Calculated properties

1. 2×1 Si(001) surface (clean except at the reaction site), band of the wag of SiH2 bonded to two Ge (one mode per cell) at the reacting site before the step SiH2* → SiH* + H* (bridging neighbouring atoms of two dimers in one row (Ge and Ge)), simulation cell of 2.4 nm²: r2SCAN+rVV10 harmonic wavenumber 642 cm-1, harmonic wavenumber with D in place of H 478 cm-1